| Formula | Space group | System | Functional | Remark | Result |
|---|---|---|---|---|---|
| bare Ru(0001) | - | surface Ru atom (bonded to 9 Ru, and to Cl of the adsorbate; level with the adsorbate-free surface's top heavy atom; one of 2 alike) beside intact adsorbed Si(nPr)Cl3, coverage 0.99 per nm² | r²SCAN on r²SCAN+rVV10 geometries | at best metastable, as a reacted form is lower | ground-state Bader charge of Ru 0.01 e; final-state Bader charge of Ru, including the core-hole charge -0.25 e |
| bare RuAl(110) | - | surface Ru atom (bonded to 6 Al and 4 Ru, and to I of the adsorbate; 0.1 Å above the adsorbate-free surface's top heavy atom; one of 4 alike) beside intact adsorbed SiI4, coverage 1.00 per nm² | r²SCAN on r²SCAN+rVV10 geometries | at best metastable, as a reacted form is lower | ground-state Bader charge of Ru -1.59 e; final-state Bader charge of Ru, including the core-hole charge -1.45 e |
| NbN | No. 187 | vacancy-assisted Ru migration, occupying the Nb lattice site, associated with a missing Nb atom | r²SCAN | - | Bader charge of Ru in the lowest-energy configuration 0.56 e; local magnetic moment on Ru in the most stable configuration 0.0 μ_B; defect-induced volume change upon relaxation, lowest-energy state -3.6 Å3; nearest ruthenium-nitrogen separation in the lowest-energy state 1.94 angstrom |